Calculated properties

Crystal	Symmetry	Method	Average electron effective mass [m0]
sodium scandium neptunium selenide Na$_{4}$Sc$_{3}$NpSe$_{8}$	R-3m	r2SCAN meta-GGA	0.83
lithium indium bromide Li$_{2}$InBr$_{3}$	P-4m2	r2SCAN+rVV10	0.42
Ru$_{2}$PtBa$_{6}$O$_{12}$Cl$_{2}$	P-3m1	r2SCAN meta-GGA	4.20
C$_{11}$H$_{15}$N$_{3}$O$_{3}$S	P-1	r2SCAN+rVV10	3.90
SnRb$_{2}$Br$_{3}$Cl	Immm	r2SCAN+rVV10	0.20
FePO$_{4}$	I-4	r2SCAN+U	16.00
potassium erbium bismuth telluride K$_{3}$Er$_{2}$BiTe$_{6}$	C2/m	r2SCAN+rVV10	0.99
C10H12N2O5S	P21	r2SCAN+rVV10	3.20
LiBC$_{4}$N$_{4}$	P-43m	r2SCAN meta-GGA	3.40
zinc indium aluminum telluride ZnInAlTe$_{4}$	I-4	r2SCAN+rVV10	0.33
C$_{12}$H$_{15}$NO$_{5}$S	P2$_{1}$	r2SCAN+rVV10	6.90
AuK$_{5}$O$_{2}$Se	P4/mmm	r2SCAN+rVV10	0.96
rubidium strontium neptunium sulfide Rb$_{2}$Sr$_{2}$NpS$_{6}$	C2/m	r2SCAN+rVV10	3.70
AuBaSeF	Cmme	r2SCAN meta-GGA	0.55
MgBaSbF$_{7}$	P2$_{1}$/c	r2SCAN meta-GGA	2.30
sodium thallium rhodium fluoride NaTl$_{2}$Rh$_{3}$F$_{12}$	R-3m	r2SCAN meta-GGA	3.90
ScPSe2S2	P-1	r2SCAN+rVV10	0.98
C$_{14}$H$_{20}$N$_{6}$NiS$_{4}$	P-1	r2SCAN+rVV10	7.80
PH2F3	Cmc21	r2SCAN+rVV10	1.70
tetradymite-type Sb$_{2}$Te$_{2}$Se	R-3m	r2SCAN+rVV10	0.12
CdSiSb$_{2}$	I-42d	r2SCAN+rVV10	0.06
thallium protactinium plutonium selenide Tl$_{3}$PaPu$_{3}$Se$_{8}$	R-3m	r2SCAN+rVV10	33.00
sodium uranium bromide NaUBr$_{6}$	C2/c	r2SCAN+rVV10	38.00
C$_{12}$H$_{10}$CdN$_{2}$O$_{8}$	P2/c	r2SCAN+rVV10	3.30
magnesium tantalum vanadium oxide Mg$_{2}$TaVO$_{6}$	P2$_{1}$/m	r2SCAN+U	2.20
Ca$_{3}$As$_{2}$O$_{8}$	C2/m	r2SCAN meta-GGA	0.52
MgPaUO6	P-31c	r2SCAN meta-GGA	25.00
francium thallium fluoride Fr$_{2}$Tl$_{3}$F$_{5}$	C2/m	r2SCAN meta-GGA	0.63
TlNi2S3	R-3m	r2SCAN meta-GGA	0.49
ZrO2	Pca21	r2SCAN meta-GGA	2.40
cesium sodium palladium antimonide CsNaPdSb$_{2}$	Cmcm	r2SCAN+rVV10	0.74
CsInI₄	No. 14	r2SCAN+rVV10	0.84